{"formula": "Cu adatom on porous free-standing graphene lacking one six-atom ring, with 6 in-plane N atoms taking the place of the rim atoms", "xc": "r2SCAN+rVV10", "remark": "this method missed its lab check", "E_ads at the most favorable site, referenced to the isolated atom, positive for binding [eV]": 3.68, "most favorable site energy measured from bulk copper [eV]": 0.46, "ΔE_min (ref. adatom on pristine sheet) [eV]": -3.05}
{"formula": "hexagonal Ru (ruthenium)", "sg": "P63/mmc", "case": "O-O pair (interstitial O), 96-site supercell, O–O distance 2.15 Å, 2 shared host neighbors, each O coordinated by 4 Ru", "xc": "PBEsol on rescaled r2SCAN geometries", "remark": "not checked against measurements; the interaction reaches far, so further shells and periodic images may matter", "binding energy Eb (positive values indicate an attractive interaction) [eV]": -0.133}